Computed values

Formula, Functional, Remark, Result
isolated Zr adatom on Ir(100), transition-state theory on RPBE with r2SCAN+rVV10's prefactor, "the same calculation in r2SCAN+rVV10 missed its lab check on barriers; the prefactor is assumed, and may be tenfold off", "k_ex per path, adatom ↔ surface atom (T = 25 °C) 3.1e-13 s⁻¹; k_ex per path, adatom ↔ surface atom (T = 100 °C) 3.2e-08 s⁻¹; k_ex per path, adatom ↔ surface atom (T = 250 °C) 0.016 s⁻¹; k_ex per path, adatom ↔ surface atom (T = 400 °C) 24 s⁻¹"
single Co adatom on Al(111) with 0.25 ML Bi substituted into the top layer, transition-state theory on RPBE, "not checked against measurements; the adatom is metastable, as it's lower once it enters or rearranges the surface; the adatom is partly embedded, or the surface buckles under it; the added element's arrangement is assumed; the prefactor is assumed, and may be tenfold off; only a scale, as the barrier is under 3 kT", "k_ex per path, adatom ↔ surface atom (T = 250 °C) 6.7e+11 s⁻¹; k_ex per path, adatom ↔ surface atom (T = 400 °C) 1.6e+12 s⁻¹"